monoclinic manganese trichloride (MnCl₃) in Cc, monoclinic
functional: r²SCAN+rVV10
magnetic moment per atom: 0.00 μ_B/atom